Q: What does HSE06 hybrid DFT give for CsSbO(OH)₄ in #82?
A: The formation enthalpy is -1.28 eV per atom.

Q: What does r2SCAN+rVV10 give for Cs₂TeSe₂ in #44?
A: The formation enthalpy is -1.02 eV per atom.

Q: What does r2SCAN+rVV10 give for VO₂F (vanadium dioxyfluoride) in #46?
A: The formation enthalpy is -2.67 eV per atom.

Task: estimate the r2SCAN meta-GGA result for ScPdH₃ in #63.
Answer: formation enthalpy -0.51 eV per atom